Formula, Symmetry, Case, Method, Remark, Result
UCdO4, R-3m, "Ga substituting for Cd, 1 in 4", DFT-HSE06, -, calculated max. energy gap near E_F 2.333 eV; calculated HOMO-LUMO energy gap ΔE_HL 0.000 eV; total magnetic moment per cell 1 Bohr magnetons; highest spin magnetic moment among all atomic sites 0.336 Bohr magnetons
BaNi₃(101̄0), R3̄m, 11.7 Å thick film, PET-OMat-S (machine-learned potential), -, surface energy per unit area 1.26 J/m²
TiZrTaSe₆, -, "tin atom occupying a titanium lattice site (Sn_Ti) in a sheet, 1 out of 4", DFT-r2SCAN, -, lattice constant a 6.386 Å; z_max − z_min of the atomic positions 3.139 Å; average distance from the impurity site to the 6 nearest atoms 2.758 Å; relative change in area per atom 3.305 %
V₃Mo₃Si₂, R32, -, PET-MAD-S 1.6 (machine-learned potential), -, cell volume per atom 13.6 Å^3/atom
ordered Mg₀.₁₂₅Cd₀.₂₅Zn₀.₆₂₅O, Pm, "neutral zinc vacancy (V_Zn) (site 2 of 5), 32 atoms per supercell", DFT-PBEsol, "doubtful: the moment doesn't fit the electron count, so bands are partly filled on this k-mesh", calculated max. energy gap near E_F 0.636 eV; calculated HOMO-LUMO energy gap ΔE_HL 0.000 eV
Hf₆PdSb, Pm3̄, -, DFT-r2SCAN, -, B_0 124 GPa
Y₂NiIn, -, "(110) film, ca. 7 Å thick, in the ordered crystal's own setting, outermost In sites occupied by Al", DFT-HSE06, -, electron work function 3.30 eV
rhombohedral BaBiO₃, -, "rhenium atom occupying a bismuth lattice site (Re_Bi) (site 1 of 2), 1 out of 6", r²SCAN+SOC, -, substitution energy -4.51 eV